Computed values

According to r²SCAN, Y3Au3Ag3AlGa2 (space group Imm2) (remark: doubtful: the cell and its end members may not have kept one structure) has a mixing enthalpy with respect to F-43m YAuAgAl and F-43m YAuAgGa of -6.628 meV/atom.